With HISS, we obtain for ordered Ga0.4Al0.6As [#119] a calculated band gap of 2.30 eV.
With rev-vdW-DF2, we obtain for ordered Zn1.5Hg0.5WO4 [#1] (uniaxial strain ε = +2.4% along [001]) a calculated band gap of 1.37 eV.
Calculations on AlB2-type Si2Y (uniaxial strain ε = -0.8% along [0001]) with HSE06 yield a calculated band gap of 0.00 eV. Measurements on unstrained Si2Y (phase not stated) find a band gap of 0 eV (metallic, no gap).
Calculations on MgPb5SSe5 [#10] with HSE06 yield a calculated band gap of 0.78 eV.
Calculations on NbVB4 [Pmmm] (1 + 1 superlattice) with HSE06 yield a calculated band gap of 0.00 eV.
With HSE06, we obtain for AgAl2IS3 [#8] (with the lattice vectors of AgGa2S3I) a calculated band gap of 2.84 eV.
With r²SCAN+rVV10, we obtain for Al5Ru [#140] (with the lattice vectors of CoAl5) a calculated band gap of 0.00 eV.
Calculations on ordered Mg0.75Zn0.25O [#47] with HSE06 yield a calculated band gap of 4.86 eV.
With HISS, we obtain for Fe4Ir [#87] (uniaxial strain ε = +3% along [110]) a calculated band gap of 0.00 eV.
Calculations on Al2BaPtZn [#107] with HSE06 yield a calculated band gap of 0.00 eV.
With PBEsol+SOC, we obtain for AsNOTh2 [#156] ((0001)-plane biaxial strain: +1%) a calculated band gap of 0.77 eV.
With LAK, we obtain for C3Ge4Pb [#156] a calculated band gap of 0.00 eV.